First-principles data

| Crystal | Space group | System | Method | Result |
|---|---|---|---|---|
| monoclinic AlAg₆Mg₅ | C2/m | - | DFT (r2SCAN) | a 8.007 Å; b-axis lattice constant 13.97 Å; unit cell dimension c 4.634 Å |
| tetragonal ordered ScCoGe₀.₅Si₀.₅ | P4mm | - | DFT (PBEsol) | electronic density of states near the Fermi level (within about 0.4 eV) 0.740 states/eV per atom; G_Hill 70.33 GPa; Hill Young's modulus EH 178.0 GPa; C11 215.1 GPa; C12 89.14 GPa; C13 85.99 GPa |
| trigonal Al₃Cu₇Ru₂ | P3m1 | neutral Cu vacancy defect (next to 3 Al and 8 Cu), 36-site supercell | DFT (r2SCAN) | electronic density of states near the Fermi level (within about 0.4 eV) 0.471 states/eV per atom |
| hexagonal Sn₃Pd₂(0001) surface | P6₃/mmc | thickness t = 19.5 Å | PET-OMat-S (machine-learned potential) | E_surf 0.62 J/m^2 |